Simulation summary

1. HfTi$_{2}$Te$_{6}$, neutral $\mathrm{V_{Ti}}$ in a sheet, 36-atom cell, from the pure elements: r2SCAN+D3(BJ) (remark: doubtful) formation energy 4.45 eV
2. triclinic InGa$_{6}$Sb$_{7}$ in P1, triclinic, neutral $\mathrm{V_{Ga}}$ (site 1 of 6), 28-atom cell, from the pure elements: HSE06 (remark: doubtful: it includes the strain energy of another functional's geometry) formation energy 2.86 eV